Within WC, MoTlCl<sub>6</sub> (No. 225) (remark: without LO-TO splitting) is found to have an ω<sub>max</sub>(Γ) of 366 1/cm. Within PET-OMat-S (machine-learned potential), TiNi<sub>5</sub> (No. 194) (remark: without LO-TO splitting) is found to have an ω<sub>max</sub>(Γ) of 438 1/cm. Within PET-OMat-S (machine-learned potential), La<sub>4</sub>AsTe<sub>3</sub> (No. 166) (remark: without LO-TO splitting) is found to have an ω<sub>max</sub>(Γ) of 164 1/cm. Hf<sub>2</sub>MoCd (No. 123) was studied in MACE-MPA-0 (machine-learned potential) (remark: without LO-TO splitting), where its ω<sub>max</sub>(Γ) equals 171 1/cm. Within PET-OMat-S (machine-learned potential), YPtMn (Pmma) (remark: not the ground state; doubtful: it relaxed to a cell whose proportions differ from the given one's by over 8%; without LO-TO splitting) is found to have an ω<sub>max</sub>(Γ) of 249 1/cm. Ta3Pd2 (I4/mmm) was studied in EAM (force field) (remark: without LO-TO splitting), where its ω<sub>max</sub>(Γ) equals 160 1/cm. Within rVV10, CH<sub>3</sub>N<sub>3</sub>O<sub>2</sub>Se (No. 2) (remark: without LO-TO splitting) is found to have an ω<sub>max</sub>(Γ) of 3096 1/cm. Within GGA-PBEsol, AlPt (No. 123) (remark: without LO-TO splitting) is found to have an ω<sub>max</sub>(Γ) of 229 1/cm. Within GGA-PBEsol, Pb<sub>3</sub>AsClBr<sub>2</sub> (No. 123) (remark: without LO-TO splitting) is found to have an ω<sub>max</sub>(Γ) of 111 1/cm. Within SevenNet-l3i5 (machine-learned potential), Tl<sub>3</sub>CdBi (No. 11) (remark: without LO-TO splitting) is found to have an ω<sub>max</sub>(Γ) of 72 1/cm. Within MACE-MPA-0 (machine-learned potential), Ba<sub>2</sub>AuO<sub>2</sub>I (No. 166) (remark: without LO-TO splitting) is found to have an ω<sub>max</sub>(Γ) of 536 1/cm. Within PET-OMat-S (machine-learned potential), AlW<sub>7</sub> (No. 123) (remark: without LO-TO splitting) is found to have an ω<sub>max</sub>(Γ) of 306 1/cm.